{"formula": "rhombohedral Ba3TaNbO8", "sg": "R3m", "xc": "HSE", "remark": "doubtful: it includes the strain energy of another functional's geometry", "ΔE_mix vs. R-3m Ba3Nb2O8 and R-3m Ba3Ta2O8 [meV atom⁻¹]": 0.041}